Computed values

formula  space group  method  formation energy [eV/atom]
ordered Sn₀.₃₇₅Si₀.₁₂₅Ge₀.₅  No. 215  PET-MAD-S 1.6 (machine-learned potential)  0.05